First-principles data

rev-vdW-DF2//r2SCAN+rVV10 run on bare ruthenium(0001), reaction phenol → C6H5O* + H* (by C-H scission), 1.01 nm² surface unit cell (remark: not checked against measurements) finished: reaction energy to the adsorbed products, relative to the separated reactants = -2.18 eV
PBEsol on HSE06 geometries run on 4H-silicon carbide, boron–boron defect pair (BSi–BSi), 4H polytype, charge -1, spin 1/2, on the hexagonal site of Si and the hexagonal site of Si, about C1 symmetry, nucleus: C with 1 B at 1.67 Å and 2 Si at 1.87 Å, with the most spin finished: isotropic ¹³C hyperfine coupling constant = 49.7 MHz, ¹³C anisotropic hyperfine parameter b (A∥ = a + 2b) = 43.6 MHz, spin density integrated over the atom's Voronoi cell = 0.484 electrons
r2SCAN+rVV10 with HSE06 band edges run on tetragonal tin monoxide, arsenic interstitial (As_{i}) (remark: a lower state may be missing; this method missed its lab check) finished: most positive stable charge state = 0.00 e, lowest thermodynamically stable charge state = -1 e
scalar-relativistic LDA run on free pair of neutral germanium and mercury atoms, lowest state found, referenced to the free atoms (remark: not checked against measurements) finished: pair interaction energy at an interatomic distance of 2.4 Å = -1.036 eV
RPBE at r2SCAN's lattice run on alpha-Al2O3 [R-3c], C on O's site next to Hf on Al's site, charge -1, C1 symmetry, local vibrational mode: the highest of 2 (remark: its lab check passed, but had no case like this) finished: wave number within the harmonic approximation = 1051 cm⁻¹
PBE0-D3(BJ)//ωB97X-D3(BJ) run on gas-phase dissociative electron attachment e⁻ + GeMe3F → GeMe2F⁻ + CH3 (remark: not checked against measurements) finished: thermochemical onset at 0 K = 1.74 eV
harmonic transition-state theory on r2SCAN+rVV10//rev-vdW-DF2 run on reaction RhH* + H* → Rh* + H2* on Si-terminated MnP-type RhSi(011) (axes b < a < c) (remark: the same calculation in rev-vdW-DF2 missed its lab check on barriers; the saddle is only one stage's, and another may be higher; DFT didn't follow the whole path) finished: log10 of the site-normalized forward rate constant in s⁻¹ at unit coverages, 200 °C = 2.4, log10 of the site-normalized forward rate constant in s⁻¹ at unit coverages, 300 °C = 4.4, log10 of the site-normalized forward rate constant in s⁻¹ at unit coverages, 400 °C = 5.8, 300 °C reverse rate constant per site at unit coverages, log10(k/s⁻¹) = 9.1
RPBE//rev-vdW-DF2 run on SiH3 on Si-terminated NbSi2(10-12) (remark: the same calculation in rev-vdW-DF2 missed its lab check) finished: formation energy (reference species: SiH4(g), H2(g)) = -0.40 eV
rev-vdW-DF2//r2SCAN+rVV10 run on α-AlF3(11-20), reaction Al* + 3 F* + H2(g) → Al vacancy + AlHF2(g) + HF(g) at a top Al atom (originally bonded to 5 F), 1.39 nm² cell (remark: r2SCAN+rVV10 missed its lab check on which materials etch) finished: overall reaction energy per removed atom = 5.04 eV
HSE06-D3(BJ)//r2SCAN+rVV10 run on H-covered GaN(0001), reaction Ga(CH3)3(g) + H* → Ga(CH3)2* + CH4(g) (exchange with a surface group; the molecule's C atom bonds to the surface group's H atom, and the rest of the molecule stays on the surface) at a surface Ga atom, H on three top atoms in four, 1.05 nm² cell (remark: not checked against measurements; other bonds change too) finished: E_a (relative to the path's starting point) = 2.42 eV, saddle-point energy relative to the separated reactants = 0.93 eV
ωB97X-D3(BJ) run on gaseous GeHBr2⁺, singlet, cation of: dibromogermyl radical finished: r(Ge-H) = 1.518 Å, Ge(center)–Br(ligand) distance = 2.183 Å, Br–Ge–Br interatomic angle = 119 deg, Br-Ge-H bond angle = 120 deg
optB88-vdW//r2SCAN+rVV10 run on bare copper(111), inhibitor layer of 1,2,4-triazole (bound by triazole → C2H2N3* + ½ H2), 1.48 nm² surface unit cell (remark: r2SCAN+rVV10 missed its lab check on layers' densities and losses) finished: reaction energy per molecule for raising the grafting density from 0 to 0.7 nm⁻² = -0.74 eV, reaction energy per molecule for raising the grafting density from 0.7 to 1.3 nm⁻² = -0.80 eV, reaction energy per molecule for raising the grafting density from 1.3 to 2 nm⁻² = -0.82 eV, reaction energy per molecule for raising the grafting density from 2 to 2.7 nm⁻² = -0.81 eV, reaction energy per molecule for raising the grafting density from 2.7 to 3.4 nm⁻² = -0.82 eV, reaction energy per molecule for raising the grafting density from 3.4 to 4 nm⁻² = -0.88 eV